First-principles data

| formula | space group | theory | remark | energy relative to the composition-weighted average of Mn3Ga and Mn3In in their P-6m2 forms [meV per atom] |
|---|---|---|---|---|
| Mn9InGa2 | P-62m | DFT-r2SCAN | doubtful: it includes the strain energy of another functional's geometry | 186.9 |